DFT results

With vdW-DF3-opt2, we obtain for CsRbIn2As2O (Cm, #8) a direction-averaged hole mass m_h (harmonic mean) of 0.434 m0 and a Cs2In2As2O–Rb2In2As2O mixing energy (C2/m endmembers as reference) of 2.690 meV/atom.
With vdW-DF3-opt2, we obtain for CdHgAs4 (F222) (remark: doubtful: it includes the strain energy of another functional's geometry) a CdAs2–HgAs2 mixing energy (I4122 endmembers as reference) of 6.282 meV/atom.
With LDA, we obtain for the (11-20) surface of 15R-zinc sulfide (slab thickness = 5.7 Å) an electron affinity χ of 3.66 eV. As measured, ZnS (phase not stated) has an electron affinity of 3.8 eV.
With PET-MAD-S 1.6 (machine-learned potential), we obtain for Sc2BiS (C2/m) a volume per atom of 21.7 Å³/atom.
Calculations on substitutional Sr on the La site (Sr_La) in intermetallic LaPdGa5 (P4/mmm, #123) (substituted fraction x = 1/4) with r2SCAN+SOC yield a DOS within ~0.4 eV of E_F of 0.378 states/eV per atom.
Calculations on intermetallic WMn2Ga (Fm-3m, #225) with mBEEF yield a DOS within ~0.2 eV of E_F of 0.556 states/eV per atom, a mean Fermi velocity ⟨v_F⟩ of 2.890 10⁵ m/s, a spin polarization P close to the Fermi level of 0.69 % and a maximum local spin moment of 2.910 Bohr magnetons.
With HSE06, we obtain for intermetallic MgAu3Cu (C2/c, #15) a DOS within ~0.4 eV of E_F of 0.247 states/eV per atom.
Calculations on the (001) surface of intermetallic Fe2Al3 (I4/mmm, #139) (slab thickness = 7.1 Å) with PBEsol yield a surface energy per unit area of 1.31 J/m2.